First-principles data

| Crystal | Symmetry | Case | Theory | Remark | Result |
|---|---|---|---|---|---|
| HfRhNi4 | F-43m | Ir_Rh, 1 in 4 | r2SCAN+SOC | - | DOS near E_F (about ±0.4 eV) 1.216 states/eV per atom |
| V3Al | Pm-3n | Mn_Al, 1 in 8 | r²SCAN | doubtful | DOS near E_F (about ±0.4 eV) 1.108 states/eV per atom; net μ_spin per cell 10.88 μ_B; maximum site-projected spin moment 2.411 μ_B |
| Ga2AlN2P | P3m1 | V_N^× (next to 3 Al and 1 Ga), 24-atom cell | HISS | - | DOS near E_F (about ±0.4 eV) 0.126 states/eV per atom |
| NbW3S5Te3 | P3m1 | - | HSE06 | - | DOS near E_F (about ±0.4 eV) 0.218 states/eV per atom |
| Zr2InN MAX phase | - | Si_In, 1 in 8 | SG4 | - | DOS near E_F (about ±0.4 eV) 0.401 states/eV per atom |
| Mn5Te6 | R-3 | - | PBEsol | doubtful | DOS near E_F (about ±0.4 eV) 0.896 states/eV per atom |
| rhombohedral elemental antimony | R-3m | Al_Sb, 1 in 32 | r²SCAN | - | DOS near E_F (about ±0.4 eV) 0.193 states/eV per atom |
| Co5Ge3 | P6_3/mcm | - | LDA | - | DOS near E_F (about ±0.4 eV) 1.158 states/eV per atom; spin polarization near the Fermi level -39.60 %; maximum site-projected spin moment 0.572 μ_B |